## orthorhombic InGaS2 (indium gallium sulfide) [Pmn21, no. 31], point defect V_S⁰ (next to 3 In), 32-atom cell
PBE results
remark: doubtful
calculated largest spacing between adjacent energy levels near the Fermi level: 0.725 eV
calculated energy gap between occupied and unoccupied states: 0.725 eV

## ZnAs [Pbca], (001) surface, 3.8 Å film
HSE06@PBE results
calculated smallest direct gap: 1.984 eV